Simulation summary

r2SCAN ΔSCF on r2SCAN+rVV10 geometries run on SiO₂(101) (α-cristobalite, single SiOH: 4.9 nm⁻²), C atom (in C6H15HfN2; bonded to 3 H and C; 2.5 Å above the adsorbate-free surface's top heavy atom) of the adsorbed product of the step O-Hf(NEtMe)3* → O-Hf(NEtMe)(NMeCHMe)* + HNEtMe (earlier: Hf(NEtMe)4 binds at O-H and loses NEtMe as HNEtMe), coverage 0.61 per nm² (remark: not checked against measurements; the product may have lower forms) finished: C 1s core-level shift vs. C bound to 3 H and another C in gas-phase TEMAH = -0.81 eV, initial-state part of the C 1s shift (relative to C bonded to 3 H and C in gaseous Hf(NEtMe)4) = -0.17 eV, final-state (screening) part of the C 1s shift (relative to C bonded to 3 H and C in gaseous Hf(NEtMe)4) = -0.64 eV